Computed values

In3Ga3AsP5 (space group Pm)
functional: PBEsol
hole eff. mass (directional harmonic avg.): 0.193 m₀
G_Hill: 28.67 GPa
modulus of elasticity (Hill average): 75.16 GPa
largest normal-mode wavenumber at the simulation cell's Brillouin-zone center: 380.5 1/cm
energy of mixing ΔE_mix (reference states: InGaP2 and InGaAs2, both in space group Cmmm): 1.767 meV per atom
polycrystalline Poisson's ratio ν (Hill average): 0.311

W3S5Te (space group Cm)
functional: rev-vdW-DF2
hole eff. mass (directional harmonic avg.): 0.845 m₀

Hf2Zr2SnS10 (space group C2/m)
functional: r²SCAN+D3(BJ)
hole eff. mass (directional harmonic avg.): 0.838 m₀

Ca2MgAsSb (space group Cmc21)
functional: r2SCAN
hole eff. mass (directional harmonic avg.): 0.701 m₀

SrMgSe2 (space group R-3m)
functional: r2SCAN
hole eff. mass (directional harmonic avg.): 0.419 m₀

C8N4H24BrCl (space group P2_1)
functional: LDA
remark: doubtful
hole eff. mass (directional harmonic avg.): 3.835 m₀

ordered Mg0.2Cd0.8Se0.4Te0.6 (space group Cm)
functional: PBEsol+D3(BJ)
hole eff. mass (directional harmonic avg.): 0.209 m₀

In5AlP6 (space group R3)
functional: r2SCAN
hole eff. mass (directional harmonic avg.): 0.265 m₀

Cs2ZnSnTe2Se2 (space group C2)
functional: r2SCAN
hole eff. mass (directional harmonic avg.): 0.673 m₀
G_Hill: 10.08 GPa
modulus of elasticity (Hill average): 25.61 GPa
energy of mixing ΔE_mix (reference states: Cs2ZnSnTe4 and Cs2ZnSnSe4, both in space group I-42m): 14.61 meV per atom
polycrystalline Poisson's ratio ν (Hill average): 0.270
longitudinal acoustic velocity (polycrystalline average): 2.544 km s⁻¹

HfSn4S9Se (space group Cm), two-dimensional crystal, 2-layer slab
functional: r²SCAN+D3(BJ)
hole eff. mass (directional harmonic avg.): 0.314 m₀

NiO2 (space group P6_3mc), two-dimensional crystal, 3-layer slab
functional: rVV10
remark: doubtful: two programs disagree under rVV10
hole eff. mass (directional harmonic avg.): 2.889 m₀

Ba2SrB2O6 (space group C2/m)
functional: WC
remark: doubtful
hole eff. mass (directional harmonic avg.): 1.679 m₀

ordered SnS0.5Se1.5 (space group Pmn2_1)
functional: rev-vdW-DF2
remark: doubtful
hole eff. mass (directional harmonic avg.): 1.053 m₀

KSr2BiO5 (space group Immm)
functional: r2SCAN
remark: doubtful
hole eff. mass (directional harmonic avg.): 2.468 m₀

GeBi2Se4 (space group R-3m)
functional: TASK
hole eff. mass (directional harmonic avg.): 0.281 m₀

Ga2AlAs3 (space group P31m)
functional: r2SCAN
hole eff. mass (directional harmonic avg.): 0.198 m₀